{"formula": "MnP-type WP", "sg": "Pnma", "case": "(100) surface, 5.7 Å film", "xc": "GGA-PBEsol", "mean distance to the nearest neighbour [Å]": 2.428, "distance between the film's outermost nuclei [Å]": 4.593, "shortest distance between two atoms [Å]": 2.373}
{"formula": "Ga₂ZnS₄", "case": "(101) surface slab, about 9 Å thick, orientation given in the ordered crystal's axes, with oxygen in place of the outermost sulfur", "xc": "GGA-PBEsol", "mean distance to the nearest neighbour [Å]": 2.047, "height between the outermost atoms [Å]": 7.128, "distance from a replaced site to the nearest atom of the rest of the film [Å]": 1.741}
{"formula": "(100)-oriented ordered Ge₀.₅SiSn₀.₅C surface", "sg": "I4̄m2", "case": "3.5 Å thick layer", "xc": "GGA-PBE", "mean distance to the nearest neighbour [Å]": 1.975, "distance between the film's outermost nuclei [Å]": 5.843, "shortest distance between two atoms [Å]": 1.786}
{"formula": "(100)-oriented InAuAsCl surface", "sg": "Pmn2₁", "case": "6.1 Å thick layer", "xc": "GGA-PBE", "mean distance to the nearest neighbour [Å]": 2.464, "distance between the film's outermost nuclei [Å]": 7.167, "shortest distance between two atoms [Å]": 2.360}
{"formula": "(001)-oriented GaLiO₂ surface", "sg": "I4₁/amd", "case": "10.7 Å thick layer", "xc": "GGA-PBEsol", "mean distance to the nearest neighbour [Å]": 1.973, "distance between the film's outermost nuclei [Å]": 8.937, "shortest distance between two atoms [Å]": 1.916}
{"formula": "(010)-oriented Ni₃CoSi₂ surface", "sg": "P2₁/m", "case": "7.3 Å thick layer", "xc": "GGA-PBEsol", "mean distance to the nearest neighbour [Å]": 2.278, "distance between the film's outermost nuclei [Å]": 5.616, "shortest distance between two atoms [Å]": 2.234}
{"formula": "(010)-oriented GaAl₅Sb₆ surface", "sg": "Cm", "case": "13.2 Å thick layer", "xc": "r²SCAN", "mean distance to the nearest neighbour [Å]": 2.662, "distance between the film's outermost nuclei [Å]": 11.49, "shortest distance between two atoms [Å]": 2.644}
{"formula": "(100)-oriented HfSiO₄ surface", "sg": "P4̄2₁m", "case": "9.0 Å thick layer", "xc": "r²SCAN", "mean distance to the nearest neighbour [Å]": 1.728, "distance between the film's outermost nuclei [Å]": 8.110, "shortest distance between two atoms [Å]": 1.599}
{"formula": "WSTe", "sg": "P3̄m1", "case": "two-dimensional structure, thickness of 2 layers", "xc": "PBE+D3(BJ)", "mean distance to the nearest neighbour [Å]": 2.524, "height between the outermost atoms [Å]": 9.732, "mean spacing of the layers [Å]": 6.182}
{"formula": "Zr2Ni", "sg": "I4/mcm", "case": "(101) surface, 6.0 Å film", "xc": "GGA-PBEsol", "mean distance to the nearest neighbour [Å]": 2.587, "distance between the film's outermost nuclei [Å]": 4.516, "shortest distance between two atoms [Å]": 2.539}
{"formula": "InBiSb₂Te₆", "sg": "Cm", "case": "two-dimensional structure, thickness of 2 layers", "xc": "PBE+D3(BJ)", "mean distance to the nearest neighbour [Å]": 3.002, "height between the outermost atoms [Å]": 17.39, "mean spacing of the layers [Å]": 9.988}
{"formula": "ZnMg₅O₆", "case": "(100) surface slab, about 13 Å thick, with copper in place of the outermost magnesium", "xc": "GGA-PBEsol", "mean distance to the nearest neighbour [Å]": 2.105, "height between the outermost atoms [Å]": 10.67, "distance from a replaced site to the nearest atom of the rest of the film [Å]": 2.109}